Compound & Space group & System & Theory & Remark & Result \\
\hline
disilicon dinitride oxide & Cmc2₁, orthorhombic & interstitial Al (Alᵢ) & r2SCAN & the spin is unsure; a lower state may be missing & on-site magnetic moment of Al in the -2 charge state, integrated over the PAW sphere 0.00 μB \\
zinc telluride & - & interstitial Al (Alᵢ) & r²SCAN+rVV10 & the spin is unsure; a lower state may be missing; the guest may have taken a host atom's site; this charge state isn't settled & on-site magnetic moment of Al in the +2 charge state, integrated over the PAW sphere 0.01 μB \\